LDA on r2SCAN+rVV10 geometries predicts that a ferroelectric Pca2_1 Hf₀.₅Zr₀.₅O₂(111) film sandwiched between Ru(0001) electrodes under short-circuit conditions (6 cation planes thick, ordered alloy, hcp Ru strained to fit the film, abrupt single-domain model, polarization counted from cubic fluorite, with 1/2 O removed and 1/2 F added for each outermost cation at its top interface, polarized away from the top interface) (remark: not checked against measurements) has an out-of-plane electric field Ez inside the film (negative if antiparallel to P) of 2.8 MV/cm.
RPBE on r2SCAN+rVV10 geometries predicts that (0001)-oriented wurtzite Al₀.₆₇Sc₀.₃₃N between shorted (110)-oriented platinum electrodes (sharp-interface monodomain model, 8 cation planes, ordered supercell with zigzag minority-cation chains, Pt (fcc, Fm-3m) strained to the film's in-plane cell) (remark: not checked against measurements; the electrode is strained by up to 6.5%) has an out-of-plane electric field Ez inside the film (negative if antiparallel to P) of -0.9 MV/cm.
r2SCAN+rVV10 gives a shorted capacitor of monoclinic (P21/c) ZrO2 (001) between Si-ended CoSi2(001) electrodes (8 cation planes thick, clamped to the polar phase's lattice, twofold axis a along the polar phase's long axis, fluorite-type CoSi2 strained to fit the film, abrupt single-domain model) (remark: not checked against measurements) a magnitude of E⊥ in the film of 0.0 MV/cm.
RPBE on r2SCAN+rVV10 geometries gives (0001)-oriented wurtzite AlN between shorted (110)-oriented palladium electrodes (8 cation layers thick, fcc Pd strained to match the film, abrupt interfaces, single domain) (remark: not checked against measurements) an out-of-plane electric field Ez inside the film (negative if antiparallel to P) of -4.7 MV/cm.
RPBE on r2SCAN+rVV10 geometries gives a (001)-oriented ferroelectric BaTiO₃ film (P4mm) sandwiched between short-circuited cobalt-terminated CoAl(001) electrodes (16 cation planes thick, ending in TiO2 below and BaO above, CsCl-type CoAl strained to fit the film, abrupt single-domain model, polarized away from the top interface) (remark: not checked against measurements; sensitive to spin; carriers spilled into the film in r2SCAN+rVV10, so barriers and fields reflect a pinned band edge, not the interface) an out-of-plane electric field Ez inside the film (negative if antiparallel to P) of -1.9 MV/cm.
LDA on r2SCAN+rVV10 geometries predicts that the Pt(001)/P4mm-BaTiO₃(001)/Pt(001) junction in short circuit (9 cation planes thick, ending in BaO, fcc Pt strained to fit the film, abrupt single-domain model) (remark: not checked against measurements; the film is so thin that its interfaces distort its middle) has an out-of-plane electric field Ez inside the film (negative if antiparallel to P) of 1.1 MV/cm.
PBEsol on r2SCAN+rVV10 geometries predicts that a shorted capacitor of polar (Pca21) Hf0.5Zr0.5O2 (001) on W(110) and under Mo(110) (8 cation planes thick, ordered alloy, bcc W and bcc Mo strained to fit the film, abrupt single-domain model, polarization counted from cubic fluorite, polarized away from the top interface) (remark: not checked against measurements; sensitive to the k-mesh) has an out-of-plane electric field Ez inside the film (negative if antiparallel to P) of 0.7 MV/cm.
RPBE on r2SCAN+rVV10 geometries predicts that a shorted capacitor of wurtzite Al0.75Y0.25N (0001) between Cu(111) electrodes (8 cation planes thick, ordered alloy with zigzag chains of the rarer cation, fcc Cu strained to fit the film, abrupt single-domain model) (remark: not checked against measurements) has an out-of-plane electric field Ez inside the film (negative if antiparallel to P) of 0.6 MV/cm.
PBEsol on r2SCAN+rVV10 geometries predicts that a (001)-oriented polar orthorhombic HfO₂ film (space group Pca2_1) between two short-circuited RhAl(110) electrodes (monodomain ferroelectric 8 cation layers thick, CsCl-phase RhAl strained to be commensurate with it, sharp interfaces, zero of polarization at cubic fluorite) (remark: not checked against measurements) has an out-of-plane electric field Ez inside the film (negative if antiparallel to P) of 2.0 MV/cm.
RPBE on r2SCAN+rVV10 geometries predicts that a (001)-oriented polar orthorhombic Hf₀.₅Zr₀.₅O₂ film (space group Pca2_1) between two short-circuited VN(110) electrodes (8 cation planes thick, ordered alloy, rock-salt VN strained to fit the film, single domain, polarization counted from cubic fluorite) (remark: not checked against measurements; the electrode is strained by up to 6.4%; an electrode reconstructed; an interface reacted) has an out-of-plane electric field Ez inside the film (negative if antiparallel to P) of -1.6 MV/cm.
r2SCAN+rVV10 gives a shorted capacitor of wurtzite Al0.75Sc0.25N (0001) between C-ended TaC(111) electrodes (8 cation planes thick, ordered alloy with zigzag chains of the rarer cation, rock-salt TaC strained to fit the film, abrupt single-domain model) (remark: not checked against measurements) an out-of-plane electric field Ez inside the film (negative if antiparallel to P) of 4.3 MV/cm.
RPBE on r2SCAN+rVV10 geometries predicts that a shorted capacitor of tetragonal (P4mm) BaTiO3 (001) between Al(001) electrodes (17 cation planes thick, ending in TiO2, fcc Al strained to fit the film, abrupt single-domain model) (remark: not checked against measurements; carriers spilled into the film in r2SCAN+rVV10, so barriers and fields reflect a pinned band edge, not the interface) has an out-of-plane electric field Ez inside the film (negative if antiparallel to P) of 0.0 MV/cm.